| formula | symmetry | theory | heat of formation [eV atom⁻¹] |
|---|---|---|---|
| Sr2AlNbO6 | Fm-3m | r²SCAN0 | -3.33 |
| Y2OS2 | P21/c, #14 | r2SCAN meta-GGA | -2.96 |
| La7Pd3 | P63mc | r2SCAN meta-GGA | -0.54 |
| Co6FeMn | P4/mmm, #123 | r2SCAN meta-GGA | -0.09 |
| ThRbF5 | Pbcm, #57 | r2SCAN meta-GGA | -4.08 |
| In5Te6 | R-3m, #166 | r²SCAN+rVV10 | -0.40 |
| HgAuSeF | Pmma | r2SCAN meta-GGA | -0.57 |
| SnZnCuAgTe4 | I-4, #82 | HSE06+D3 | -0.24 |